DFT results

When D023 Pd$_3$In (r2SCAN structure) is calculated with r²SCAN, the v$_F$ (Fermi-surface average) is 6.63 ×10⁵ m/s.
When the MoO$_2$Br$_2$···Si(CH$_3$)(OSiH$_3$)$_3$ precursor complex en route to MoO(OSi(OSiH$_3$)$_3$)(CH$_3$)Br$_2$ in the gas phase (singlet; second reactant: a molecular model of a methyl; surface modeled: a low-k organosilicate) is calculated with PBE0-D3(BJ)//ωB97X-D3(BJ) (remark: not checked against measurements), the H − H(separated reactants) at 298 K is -31.4 kJ mol⁻¹.